DFT results

a collision-limit estimate on ωB97M(2)//PBE0-D3(BJ) with Lindemann falloff run on gas-phase reaction HiPr-amd → CH3CH(CH3)NHC(CH3)NCHCH3 + CH3, HiPr-amd: N,N'-diisopropylacetamidine (remark: not checked against measurements) finished: log10 of the upper-bound rate coefficient in s⁻¹ (300 °C, 100 Pa N₂ buffer gas) = -10.3
a collision-limit estimate on CCSD(T)//PBE0-D3(BJ) with Lindemann falloff run on gas-phase reaction RhCl(PF3)2 → Rh(PF3)2 + Cl (remark: not checked against measurements) finished: log10 of the upper-bound rate coefficient in s⁻¹ (300 °C, 100 Pa N₂ buffer gas) = -15.5
a collision-limit estimate on PBE0-D3(BJ) with Lindemann falloff run on gas-phase reaction NHNH → NHN + H (remark: not checked against measurements) finished: log10 of the upper-bound rate coefficient in s⁻¹ (300 °C, 100 Pa N₂ buffer gas) = -12.3
a collision-limit estimate on PBE0-D3(BJ) with Lindemann falloff run on gas-phase reaction CH3CH2NHCH3 → CH3CH2NH + CH3 (remark: not checked against measurements) finished: log10 of the upper-bound rate coefficient in s⁻¹ (300 °C, 100 Pa N₂ buffer gas) = -11.4